{"formula": "Si(100)-(2×1), with one H on each dimer atom", "case": "reaction Si-H* + Si(nPr)Cl3 → Si-Si(nPr)Cl2* + HCl (ligand exchange on a hydrogen-ended surface), 1.18 nm² cell", "xc": "transition-state theory on ωB97M-V//r²SCAN+rVV10", "remark": "not checked against measurements; another reaction may be faster", "log10 of the rate of crossing the barrier in s⁻¹ (from the gas at 1 Torr, per free site, 100 °C)": -20.8, "log10 of the rate of crossing the barrier in s⁻¹ (from the gas at 1 Torr, per free site, 200 °C)": -16.4, "log10 of the rate of crossing the barrier in s⁻¹ (from the gas at 1 Torr, per free site, 300 °C)": -13.5, "log10 of the rate of crossing the barrier in s⁻¹ (from the gas at 1 Torr, per free site, 400 °C)": -11.4, "log10 of the rate constant of crossing the barrier in s⁻¹ (from the adsorbed state, 100 °C)": -13.9, "log10 of the rate constant of crossing the barrier in s⁻¹ (from the adsorbed state, 200 °C)": -8.3}